## SnSiO4 (space group I4_1/amd)
HSE results
theoretical least direct gap: 4.33 eV
theoretical band gap with spin-orbit coupling: 4.33 eV
density: 5.54 g/cm³
energy above competing phases: 176 meV/atom

## (201)-oriented TbIr2Si2 surface (space group P4/nmm)
r²SCAN results
surface energy: 1.91 J/m2

## ZrGa2Si (space group Cmcm)
r²SCAN results
density: 6.08 g/cm³
energy above competing phases: 79 meV/atom
cohesive energy: 4.44 eV/atom
states at Fermi level: 0.47 per eV per atom

## RbSc13Ti6S32 (space group P2/m)
r2SCAN+rVV10 results
elongation of the equilibrium shape: 1.08
flatness of the equilibrium shape: 3.1
share of the equilibrium shape on its main form of face: 62 %
mean surface energy of the equilibrium shape: 0.39 J/m²
formation energy of a 5 nm particle: -1.831 eV per atom
sphericity of the equilibrium shape: 0.71

## ThPd5Cd2 (space group Pbam)
r²SCAN results
volume: 18.2 Å³/atom

## Ba2SnSiAs4 (space group C2/c)
r²SCAN results
volume: 29.7 Å³/atom

## Ni5Pt10CuZn3Al (space group Pm)
r²SCAN results
largest atomic moment: 0.90 μB
magnetisation: 0.26 T
size of the spin polarisation at Fermi level: 41 %
lead of parallel spins over the best other order: 5 meV per magnetic atom

## Ca11HfC24 (space group C2/m)
r2SCANh results
formation energy: -0.13 eV/atom

## Cs4Ta2Ni3Zn2As7 (space group P-4m2)
r2SCAN+rVV10 results
density: 6.45 g/cm³
energy above competing phases: 32 meV/atom
cohesive energy: 3.82 eV/atom
states at Fermi level: 0.21 per eV per atom

## (01-15)-oriented La3O4 surface (space group R-3m)
r²SCAN results
surface energy: 0.68 J/m2

## NbWC2 (space group P6_3/mmc)
r²SCAN results
formation energy: -0.27 eV/atom

## Ra7H12Cl2 (space group P-6)
r²SCAN results
formation energy: -0.90 eV/atom

## (11-26)-oriented Mg9Ge2S8 surface (space group R3m)
r²SCAN results
remark: may be polar
surface energy: 0.70 J/m2

## (0001)-oriented LiYO2 surface (space group R-3m)
r²SCAN results
surface energy: 0.39 J/m2

## Cd6Si2As5I5 (space group C2)
r2SCAN+rVV10 results
magnetic moment: 0.00 μB/atom

## LiMgBN2 (space group I-4m2)
r²SCAN results
density: 1.85 g/cm³
energy above competing phases: -17 meV/atom
cohesive energy: 4.89 eV/atom
experiment: LiMgBN2 (tetragonal): density 1.81 g/cm³ (X-ray density)

## (112)-oriented HfAl2Ge surface (space group I4/mmm)
GGA-PBEsol results
surface energy: 1.19 J/m2

## Rb2AgFeF6 (space group Fm-3m)
r2SCAN+U results
theoretical band gap: 2.11 eV

## TaMoB3 (space group Cmcm)
r²SCAN results
formation energy: -0.64 eV/atom

## CaInN (space group P4/nmm), neutral N vacancy, N-rich
r²SCAN results
formation energy: 0.51 eV

## Hf5H4S2 (space group I4/mmm), face: (0 0 1)
r²SCAN results
mean surface energy of the equilibrium shape: 0.52 J/m²
share of the equilibrium shape on its main form of face: 78 %
flatness of the equilibrium shape: 6.82
elongation of the equilibrium shape: 1
sphericity of the equilibrium shape: 0.54
formation energy of a 5 nm particle: -0.767 eV per atom

## MgFeSi2Te2 (space group C2/m)
r²SCAN results
volume: 20.2 Å³/atom

## (100)-oriented HfGe8Si3Se24 surface (space group P1)
r2SCAN+rVV10 results
surface energy: 0.50 J/m2

## GaSi23 (space group Pm-3n), (100) surface
r²SCAN results
surface energy: 1.13 J/m2